DFT results

pristine (110) facet of W, ordered monolayer of the phosphonic acid C11H25O4P (R-PO(OH)2 → RPO3H* + ½ H2, R = 11-hydroxyundecyl), 3.54 molecules/nm², 1 per cell by optB88-vdW on rev-vdW-DF2 geometries (remark: not checked against measurements; noisy by about 0.05 eV) => work function of the bare surface 5.06 eV
bare Cu(100), ordered monolayer of the carboxylic acid C9H18O2 (R-COOH → RCOO* + ½ H2, R = octyl), 5.26 molecules per nm², 2 per cell by optB88-vdW on rev-vdW-DF2 geometries (remark: not checked against measurements; noisy by about 0.05 eV) => work function of the bare surface 4.84 eV
pristine (111) facet of Ag, ordered monolayer of the thiol C2H6S (R-SH → RS* + ½ H2, R = ethyl), 3.97 molecules/nm², 2 per cell by optB88-vdW on rev-vdW-DF2 geometries (remark: not checked against measurements; noisy by about 0.05 eV) => work function of the bare surface 4.81 eV
bare Mo(110), ordered monolayer of the carboxylic acid C11H5F17O2 (R-COOH → RCOO* + ½ H2, R = 1H,1H,2H,2H-perfluorodecyl), 2.86 molecules per nm², 1 per cell by BEEF-vdW on rev-vdW-DF2 geometries (remark: not checked against measurements) => work function of the bare surface 4.79 eV
pristine (111) facet of Au, ordered monolayer of the thiol C18H38S (R-SH → RS* + ½ H2, R = octadecyl), 4.58 molecules/nm², 1 per cell by rev-vdW-DF2 (remark: not checked against measurements; without the herringbone reconstruction) => work function of the bare surface 5.44 eV
pristine (110) facet of Ta, ordered monolayer of the thiol C6H6S (R-SH → RS* + ½ H2, R = phenyl), 3.72 molecules/nm², 2 per cell by r²SCAN+rVV10 on rev-vdW-DF2 geometries (remark: not checked against measurements) => work function of the bare surface 5.01 eV
pristine (111) facet of Pt, ordered monolayer of the thiol C12H26S (R-SH → RS* + ½ H2, R = dodecyl), 4.28 molecules/nm², 2 per cell by optB88-vdW on rev-vdW-DF2 geometries (remark: not checked against measurements; noisy by about 0.05 eV) => work function of the bare surface 6.00 eV
pristine (0001) facet of Co, ordered monolayer of the sulfonic acid C18H38O3S (R-SO3H → RSO3* + ½ H2, R = octadecyl), 3.17 molecules/nm², 1 per cell by optB88-vdW on rev-vdW-DF2 geometries (remark: not checked against measurements; noisy by about 0.05 eV) => work function of the bare surface 5.24 eV